* the aqueous cleavage of the Ge-O bond of Ge(OGeH3)(OH)2-OGeH3 (a cluster model of GeO2) by water, 3 further explicit waters, in pure water, an alternative to the lowest path found, associative path: ωB97M-V/SMD//B3LYP-D4 (remark: this method missed its lab check) Gibbs free energy barrier at 25 °C (largest rise from the reactants or any preceding minimum) 68.1 kJ/mol